Calculated properties

Compound; Symmetry; Case; Theory; Result
Sr2ZrTiO6; Pm; -; DFT-r2SCAN; "average distance between Ti and its 5 nearest neighbours 1.934 Å; average distance between Zr and its 5 nearest neighbours 2.044 Å"
cubic Ba2AlTaO6; Fm-3m, cubic; -; WC; harmonic mean of the directional hole effective masses 1.170 m_0
K2Al2Se3Te; C2; -; DFT-r2SCAN; formation energy per atom -1.20 eV atom⁻¹
MoVS2Se2; P3m1; at 4 GPa; BEEF-vdW; average volume per atom 18.3 Å^3/atom
Cs4TlI4Cl; I4; -; PET-OMat-S (machine-learned potential); "G_H 3.88 GPa; aggregate Young's modulus Y (VRH) 10.14 GPa; elastic modulus C11 18.87 GPa; elastic modulus C12 5.63 GPa; elastic modulus C13 2.88 GPa; elastic modulus C33 17.84 GPa"
tetragonal AgAlGeS4; I-4, tetragonal; -; MACE-MPA-0 (machine-learned potential); bulk modulus K 34 GPa
SrIr2O6; P-31m; -; DFT-HSE06; magnetic moment per atom 0.44 μ_B/atom
monoclinic Pb2Ge3Si3; Pm, monoclinic; -; DFT-r2SCAN; "N(E) within ~0.4 eV of E_F 0.091 states/eV per atom; maximum zone-centre phonon frequency ω_max of the modelled cell 389.5 cm-1"